First-principles data

Calculations on dissolved Li in HfN (Fm-3m) (rich limits set by the pure elements or spontaneous vacancies, ignoring other compounds) with PBEsol on r²SCAN geometries (remark: the same calculation in r2SCAN missed its lab check) yield a Q (V_Hf mechanism, equilibrium, Hf-rich, from the most stable site) of 5.65 eV and a Q (V_Hf mechanism, equilibrium, N-rich, from the most stable site) of 3.76 eV.
With PBEsol on r²SCAN geometries, we obtain for dissolved Ru in HfB2 (P6/mmm) (rich limits set by the pure elements or spontaneous vacancies, ignoring other compounds) (remark: the same calculation in r2SCAN missed its lab check; may not be converged with the cell's size; this route is in doubt) a Q (V_Hf mechanism, equilibrium, Hf-rich, from the most stable site) of 10.13 eV and a Q (V_Hf mechanism, equilibrium, B-rich, from the most stable site) of 6.90 eV.